Calculated properties

At the HSE12s level, NbW₅Mo₂ (space group C2/m, no. 12) shows a D(E) averaged from about 0.4 eV below to about 0.4 eV above EF of 0.355 states/eV per atom.

At the DFT-PBEsol level, LaCrS₃(010) surface (space group Pnma, no. 62) (5.7 Å film) shows a highest spin magnetic moment among all atomic sites of 2.573 μB.

According to DFT-HSE06, MgCd₃O₄ (space group Pmmm, no. 47) (remark: doubtful) has a calculated band gap of 1.3 eV.

At the DFT-PBEsol level, a vanadium-for-U substitution in double perovskite Ba₂UZnO₆ (1 in 4) shows a lattice constant a of 8.245 angstrom, an avg. dopant–NN distance (6 neighbors) of 1.899 angstrom and a relative change in volume per atom of -3.604 %.

At the DFT-HSE06 level, S substituting for P in Pd5CdP (space group P4/mmm) (1 in 4) shows a D(E) averaged from about 0.4 eV below to about 0.4 eV above EF of 0.222 states/eV per atom.

According to optB88-vdW, Sc substituting for Ti in a sheet of HfZrTi2S8 (1 in 6) (remark: doubtful) has a vacuum work function of 6.7 eV.

According to r2SCAN+rVV10, Sc₂NiAs(010) surface (space group Amm2, no. 38) (3.7 Å film) has a vacuum work function of 3.4 eV.

At the DFT-PBEsol level, CdIn₄Sb₄S (space group R3m, no. 160) shows a ΔHf of -0.1 eV atom⁻¹.

At the DFT-r2SCAN level, Co₂PdNi₄(11-20) surface (space group R-3m, no. 166) (5.0 Å film) shows a total magnetic moment per atom of 1.1 μB per atom.

According to DFT-PBEsol, Co₄Pd₃Mn₂ (space group C2/m, no. 12) has a calculated band gap of 0.0 eV.

According to DFT-HSE06, a neutral In-on-Ga antisite (next to 3 As and 1 P) in In3Ga2P2As3 (space group Cm) (30-atom cell) has an average outward displacement of the defect's nearest neighbors of 0.134 angstrom and a greatest distance moved by any host atom of 0.143 angstrom.

At the DFT-HSE06 level, Pt₅Zn₄Ga(101) surface (space group P4/mmm, no. 123) (8.4 Å film) shows a D(E) averaged from about 0.2 eV below to about 0.2 eV above EF of 0.221 states/eV per atom.

According to DFT-r2SCAN, Hf₃CoNi₂Al₃ (space group P-62m, no. 189) has a cell volume per atom of 15 Å³ per atom.

According to HSEsol, the (001) surface of LaTaO4 (space group I41/a) (11.5 Å film) has an ionisation energy of 8.0 eV.

According to r2SCAN+D3(BJ), Ti substituting for Sc in ScNb2Al (space group P4/mmm) (1 in 8) has an energy of substitution of -0.3 eV.

At the r2SCAN+rVV10 level, Cl(S) (site 4 of 4) in PbZnS₂ (space group P3m1, no. 156) (1 in 16) shows an energy of substitution of 0.0 eV.

According to MACE-MPA-0 (machine-learned potential), V(O)× (site 6 of 8) in HfSn₂GeO₈ (space group Cm, no. 8) (36-atom cell, from the pure elements) has a ΔEf of 4.0 eV.

According to DFT-r2SCAN, a neutral Mg vacancy in MgTiPdIn (space group P4mm) (32-atom cell) has a D(E) averaged from about 0.4 eV below to about 0.4 eV above EF of 0.736 states/eV per atom.

According to rev-vdW-DF2, Ba₄ZnIn₂ (space group I4/mmm, no. 139) has a D(E) averaged from about 0.4 eV below to about 0.4 eV above EF of 0.924 states/eV per atom.

At the DFT-HSE06 level, V(Zn)× (site 3 of 3) in Mn₂Zn₅Ga (space group Pbam, no. 55) (32-atom cell, from the pure elements) (remark: doubtful: it includes the strain energy of another functional's geometry) shows a ΔEf of 0.8 eV.

According to DFT-PBEsol, the (010) surface of LiLa2SbO6 (space group P21/c) (8.6 Å film) has a surface formation energy of 1.2 J/m^2.

At the HLE17 level, InGa₂As₂Sb(100) surface (space group Imm2, no. 44) (6.3 Å film) shows an ionisation energy of 5.9 eV.

At the r2SCAN+D3(BJ)-ATM level, KAg₂VO₄(100) surface (space group I-42m, no. 121) (14.5 Å film) shows an ionisation energy of 5.4 eV.

According to DFT-PBEsol, V₂Mo₃Cr₄(10-10) surface (space group P-3m1, no. 164) (3.6 Å film) has a D(E) averaged from about 0.2 eV below to about 0.2 eV above EF of 1.217 states/eV per atom.